| Formula | Symmetry | Case | Theory | Remark | Result |
|---|---|---|---|---|---|
| loss of one H atom from adsorbed CH$_{3}$CH$_{2}$CH$_{2}$N(CH$_{3}$)CH$_{3}$ to the surface, forming CH$_{3}$CHCH$_{2}$N(CH$_{3}$)CH$_{3}$* and H*, on Al-terminated Ni$_{2}$Al$_{3}$(10-11) | - | - | harmonic transition-state theory on RPBE//rev-vdW-DF2 | - | log10 of the forward rate constant in s⁻¹ (200 °C) 0.8; log10 of the forward rate constant in s⁻¹ (300 °C) 2.8; log10 of the forward rate constant in s⁻¹ (400 °C) 4.2; log10 of the backward rate constant in s⁻¹ (300 °C, per site at unit coverages) -1.2; log10 of the reaction probability per collision from the gas (300 °C) -14.0 |
| HfO$_{2}$ (amorphous) on WS$_{2}$ (monolayer) | - | O atom (bonded to 3 Hf at 2.01 to 2.28 Å; 2.4 Å from the defect's centre; 3.7 Å into the amorphous HfO2 from the interface) at an O vacancy (charge +2; 2.1 Å into the amorphous HfO2 from the interface) in a stack | r2SCAN ΔSCF on HSE06+D3(BJ) geometries | atoms' shifts narrowly missed their lab check; one small model of the interface; includes a wider rearrangement of the stack | core-level O 1s binding-energy shift (relative to the mean line inside the amorphous HfO2 without the defect) 0.70 eV |
| ordered ZnSe$_{0.25}$S$_{0.75}$ | P-43m | Ti$_{Zn}$, atomically ordered alloy | DD-RSH-CAM | this method missed its lab check on levels | emission width at 300 K (hole capture at charge 0) 0.35 eV |
| Ag_Zr in a-Ni$_{50}$Zr$_{50}$ | - | site average | PBEsol on r2SCAN geometries | not checked against measurements; a learned potential made the glass; only 2 sites gave a value | substitution energy (against bulk Ag and bulk Zr) 0.42 eV |
| pristine W(110) slab | - | band of the symmetric Mo-F stretch of F bonded to Mo and W (mixed with the W-F stretch of F bonded to Mo and W; one mode per cell) at the reacting site after the step MoF6 → MoF5* + F*, 1.1 nm² surface cell | PBEsol | the product may have lower forms | mean length of the stretching bonds 2.039 Å |
| bixbyite O$_{3}$Sc$_{2}$ | - | Al$_{Sc}$–F$_{O}$ complex, charge +1, on the Sc site with 6 O at 2.12 Å, atom: F with 3 Sc at 2.16 to 2.27 Å, 1 Al at 2.29 Å and 5 O at 2.60 to 2.75 Å, part of the defect | r2SCAN ΔSCF | such values missed their lab check, which had only other elements | core-level F 1s binding-energy shift (relative to F on O's site at charge +1) -0.31 eV; initial-state part of the F 1s shift (relative to F on O's site at charge +1) -0.26 eV; final-state (screening) part of the F 1s shift (relative to F on O's site at charge +1) -0.05 eV |
| C$_{2}$H$_{6}$* on Al-terminated NiAl(100) | - | - | optB88-vdW//rev-vdW-DF2 | the same calculation in rev-vdW-DF2 missed its lab check on binding energies | harmonic free energy of adsorption at 10 Pa (200 °C) 0.68 eV; harmonic free energy of adsorption at 10 Pa (300 °C) 0.85 eV; harmonic free energy of adsorption at 10 Pa (400 °C) 1.03 eV |
| alpha-Al2O3 | R-3c | N on O's site next to Zn on Al's site, in its lowest form at each charge | r²SCAN | not checked against measurements | transition level above valence band (0/-1) 1.37 eV; pressure coefficient of the transition level's height above the valence band (0/-1) 3 meV/GPa; pressure coefficient of the transition level's depth below the conduction band (0/-1) 47 meV/GPa |
| HfSSe/SnS$_{2}$ van der Waals bilayer midway between AbC AbC and AbC BcA stacking, upper HfSSe layer with Se facing SnS$_{2}$, S facing vacuum and Hf in between | - | site order bottom to top, uppercase = anion, coherently strained layers | LDA | not checked against measurements | energy relative to AbC AbC stacking 29.87 meV per unit cell; interlayer spacing between the facing atomic planes 2.986 Å; electrostatic potential step (vacuum above minus below) 87.3 mV |
| amorphous indium zinc oxide with an atomic In:Zn ratio of 1:5 | - | Zn atom (bonded to 5 O; 3.38 Å from the defect) at interstitial H (charge -1; as H on metal; nearest metals Zn at 1.6 Å, Zn at 1.9 Å, Zn at 2.1 Å, Zn at 3.0 Å and Zn at 3.1 Å) | r²SCAN | not checked against measurements; a learned potential made the glass; usually not the lowest form at this charge; without the cell's charged background, about 0.2 eV higher per unit of positive charge; with the core hole its sign may differ | initial-state Zn 1s binding-energy shift (relative to its element's mean in the defect-free film) -0.04 eV; initial-state Zn 1s binding-energy shift (relative to the same atom without the defect) 0.00 eV |
| aqueous-phase Y–O bond scission by HF + H$_{3}$O⁺ in the Y$_{2}$O$_{3}$ model cluster YF$_{2}$(H$_{2}$O)-OY(OH)$_{2}$(H$_{2}$O) | - | 3 extra explicit H2O, [preassociated etchant] = 1 M, via initial coordination of the entering group to the metal | r2SCAN-D4/SMD//B3LYP-D4 | this method missed its lab check; the change with temperature is unreliable; the metal has fewer neighbors than in many solids, so may react far more easily than its film; the metal may hold too few waters; ωB97M-V's barriers on metals are below measured ones; forms with a further bridge, which can be much lower, were left out | log10 of the Eyring rate per bond in s⁻¹ (80 °C, 1 mol/L of preassociated etchant) 6.4 |
| PbTiO$_{3}$ with the perovskite structure | - | P1 phase, (111) film, biaxial strain of -2% | PBEsol | not checked against measurements; functionals give different space groups | strain energy relative to the stress-free cell 28.8 meV per formula unit; mean in-plane stress (positive if tensile) -2.2 GPa |
| the reaction Ti(N(CH3)2)2Cl2* → Ti(CH3NCH2)(N(CH3)2)Cl2* + H* on Si-terminated C54-TiSi2(111) precovered with 17.6 Ti per nm² | - | 1.36 nm² cell | r2SCAN+rVV10//rev-vdW-DF2 | the same calculation in rev-vdW-DF2 missed its lab check on clean surfaces' barriers; the program warned about an electronic state; an adsorbed state may be short-lived; it may split as it lands | activation barrier from the adsorbed reactant 0.46 eV |
| Si_Nb in a-NbN | - | site average | PBEsol on r2SCAN geometries | not checked against measurements; a learned potential made the glass; some hops end in hardly any well; sites were chosen for an easy hop of the host's atom | barrier to hop into a neighbouring Nb vacancy 1.24 eV |
| amorphous phase of In-Ga-Zn-O with 1:4:1 cation stoichiometry | - | Ga atom (bonded to 5 O; 2.53 Å from the defect) at interstitial H (charge +1; as a hydroxyl; nearest metals Ga at 2.5 Å, Ga at 2.6 Å, Ga at 2.6 Å, Ga at 3.1 Å and Ga at 3.2 Å) | HSE06 on r2SCAN geometries | such values missed their lab check; a learned potential made the glass | quadrupole coupling C_Q of ⁷¹Ga 15.6 MHz |
| HCl-mediated Ge–O bond scission in the SiGe model cluster GeH(SiH$_{3}$)$_{2}$-OH in water | - | direct reaction with 1 molar preassociated etchant, no adduct formed, 3 added explicit waters, not the lowest path identified | LC-ωPBE-D3(BJ)/SMD//B3LYP-D4 | this method missed its lab check | Gibbs energy barrier at 25 °C (largest rise from the reactants or any minimum reached first) 30.7 kJ/mol |
| the first transition state in the aqueous cleavage of the Si-H bond of SiH2(CH3)-H (a cluster model of hydrogen-rich SiC or SiCO) by HF2⁻ | - | 3 further explicit waters, etchant at 1 mol/L, associative path; at this point: Si-F forms | ωB97M-V/SMD//B3LYP-D4 | - | Si-H Wiberg bond order (bond to the leaving group) 0.81; intrinsic atomic orbital charge on the central Si 0.84 e; intrinsic atomic orbital charge on the leaving H -0.27 e; Si-F Wiberg bond order (forming bond) 0.17 |
| reaction NiCp2* → Ni(cyclo[CCHCHCHCH])(Cp)* + H* on Ni/Si-terminated NiSi(010) (axes b < a < c) | - | - | harmonic transition-state theory on r2SCAN+rVV10//rev-vdW-DF2 | the same calculation in rev-vdW-DF2 missed its lab check on barriers | log10 of the forward rate constant in s⁻¹ (200 °C) 4.7; log10 of the forward rate constant in s⁻¹ (300 °C) 6.2; log10 of the forward rate constant in s⁻¹ (400 °C) 7.2; log10 of the reaction probability per collision from the gas (300 °C) 0.0 |
| Ge | Fd-3m | gold replacing germanium at the Shockley partial of 90° character, Burgers vector 1/6⟨112⟩, line along ⟨110⟩, glide plane (111), core structure: glide set, with the double-period reconstruction, one defect per 16.1 Å of line | HSE06 on r2SCAN geometries | not checked against measurements; an electronic state is unsure | most stable charge state (at the core, Fermi level at mid-gap) -1 e; most stable charge state (in the bulk, Fermi level at mid-gap) -1 e; transition level above the bulk valence band (+1/0, in the bulk) 0.11 eV; transition level above the bulk valence band (0/-1, in the bulk) 0.22 eV; transition level above the bulk valence band (-1/-2, in the bulk) 0.61 eV; transition level above the bulk valence band (-2/-3, in the bulk) 0.77 eV |
| SiO$_{2}$(0001) (α-quartz, 9.7 F per nm²) after adsorbing 2.8 HF per nm² | - | 1.44 nm² supercell | r2SCAN+rVV10 | a rebuilt layer, which a real surface needn't reach | mean Bader charge before the modification (lifted surface O bonded to 1 H of the added atoms) -1.68 e; mean Bader charge after the modification (lifted surface O bonded to 1 H of the added atoms) -1.48 e; mean length of the intact back bonds to Si before the modification (lifted surface O bonded to 1 H of the added atoms) 1.611 Å; mean length of the intact back bonds to Si after the modification (lifted surface O bonded to 1 H of the added atoms) 1.598 Å |
| additional tin atom in the amorphous W$_{64}$B$_{20}$N$_{16}$ matrix | - | seeded in the largest open-volume sites and relaxed, site-averaged | r²SCAN | a learned potential made the glass | Bader charge of Sn (at rest) 0.17 e; Bader volume of Sn (at rest) 18.2 Å³; magnetic moment of Sn (at rest) 0 μB; distance from Sn to its nearest atom (at rest) 2.60 Å |
| amorphous indium zinc oxide with an atomic In:Zn ratio of 1:2 | - | O atom (of a hydroxyl; neighbours Zn at 1.93 Å (which has 4 O), In at 2.27 Å (7 O), Zn at 2.36 Å (5 O); H at 0.986 Å; 0.99 Å from the defect) at interstitial H (charge -1; as a hydroxyl; nearest metals Zn at 2.2 Å, Zn at 2.4 Å, Zn at 2.5 Å, In at 2.7 Å and In at 2.7 Å) | HSE06 on r2SCAN geometries | such values missed their lab check; a learned potential made the glass; metals trap two of the electrons, and in HSE06 such forms are almost never as stable as charge +1; includes a lasting rearrangement of the glass | quadrupole coupling C_Q of ¹⁷O -4.59 MHz; field-gradient asymmetry η 0.63 |
| β-Si$_{3}$N$_{4}$(0001) with 6.0 NH$_{2}$/nm² and 6.0 NH/nm² | - | band of the symmetric N-H stretch of NH2 bonded to Hf (2 modes per cell) at the reacting site after the step N-Hf(NH2)(NMe2)2* + NH3 → N-Hf(NH2)2(NMe2)* + HNMe2 (earlier: Hf(NMe2)4 binds at N-H and loses NMe2 as HNMe2, then NH3 replaces the grafted group's NMe2 with NH2, releasing HNMe2), 1.5 nm² surface cell | PBEsol | another conformer than in r2SCAN+rVV10; the product may have lower forms | mean length of the stretching bonds 1.022 Å |
| Al$_{4}$Ca | I4/mmm | O$_{i}$–v$_{Al}$ complex, vacancy on the 4e Al site, in a hole beside the vacant site | LAK + defect scattering theory | not checked against measurements; less reliable, as a host atom has left its site | residual resistivity in the dilute limit (averaged over directions) 43.1 μΩ cm per at.% |
| the reaction MoCp2Cl2* + H* → MoCp2Cl* + HCl* on Mo(110) precovered with 11.4 H per nm² | - | 1.75 nm² cell | harmonic transition-state theory on RPBE//rev-vdW-DF2 | an adsorbed state may be short-lived; a lower path, on which other bonds change too, may exist; only an estimate, as no saddle converged; may be too fast, as any rise to the separated fragments isn't counted | log10 of the forward rate constant in s⁻¹ (200 °C, per site at unit coverages) -26.4; log10 of the forward rate constant in s⁻¹ (300 °C, per site at unit coverages) -19.5; log10 of the forward rate constant in s⁻¹ (400 °C, per site at unit coverages) -14.6 |
| gaseous ZrC10H27N3Si in the saturated vapor over solid Zr2(C6H15NSi)2(NMe2)4 (C6H15NSi has SMILES CC[Si]([N-2])(CC)CC) | - | molecular solid in P21/c, primitive cell of 2 formula units, assumed to pack like the corresponding titanium compound | rev-vdW-DF2 | this method missed its lab check on differences between like compounds; melting and decomposition are ignored; this method overstates metal-organics' vapor pressures, on average over tenfold; this functional's sublimation energies depend on the pseudopotentials | mole fraction (at the temperature where the vapor pressure is 1 Torr) 8.2e-19 |
| cubic diamond (C) | - | Zn$_{C}$, q = -1, S = 1/2, approximately C_3v symmetry | HSE06 | - | net spin on all the C atoms 0.86 electrons; net spin on all the Zn atoms 0.13 electrons |
| β-Ga$_{2}$O$_{3}$ | C2/m | Rh$_{Ga}$, 6-fold O-coordinated Ga site, mean distance 2.00 Å, total magnetic moment 1 μB for q = +1 and 0 μB for q = 0 | r2SCAN + one-dimensional multiphonon theory with HSE06 coupling | the host also self-traps holes; from an extrapolated curve; such values missed their lab check badly, and real capture can be far faster | direct multiphonon capture cross-section at 300 K (hole capture at charge 0) 6.4e-16 cm² |
| an O vacancy with added N near the interface of amorphous HfO2 on amorphous InGa3Zn2O8 | - | 0.7 Å into the amorphous InGa3Zn2O8 from interface 1 | TASK | one site in one model; a metastable level in HSE06; the glass itself may hold the carrier; includes a wider rearrangement of the stack; an unsure charge correction; the same calculation in HSE06 missed its lab check | transition level above valence band of amorphous InGa3Zn2O8 (+5/+4) 2.12 eV |
| amorphous phase of In-Ga-Zn-O with 1:3:2 cation stoichiometry | - | O atom (neighbours Zn at 1.92 Å (which has 4 O), Zn at 2.03 Å (4 O), In at 2.05 Å (4 O)), no defects, quench #7, broadening = 1 eV, energy calibrated to expt. ZnO peak | r2SCAN with half a core hole | not checked against measurements; a learned potential made the glass | peak cross-section of the O K-edge absorption (1st of 3 peaks) 0.99 Mb; peak cross-section of the O K-edge absorption (2nd of 3 peaks) 1.21 Mb; peak cross-section of the O K-edge absorption (3rd of 3 peaks) 0.42 Mb |
| sinoite (N$_{2}$OSi$_{2}$) | - | N$_{O}$–v$_{O}$ complex, most stable geometry for each charge state | HSE06 | the supercell may bias an open shell's anisotropy; not checked against measurements | lowest principal value of the elastic dipole (positive if it expands the crystal) (charge 0) -14.0 eV; middle principal value of the elastic dipole (positive if it expands the crystal) (charge 0) -3.8 eV; highest principal value of the elastic dipole (positive if it expands the crystal) (charge 0) -0.7 eV |
| gas-phase fragmentation Sn(allyl)Cl$_{3}$ → SnCl$_{3}$ + allyl | - | - | CCSD(T)//ωB97X-D3(BJ) | not checked against measurements | bond dissociation energy at 0 K 2.34 eV |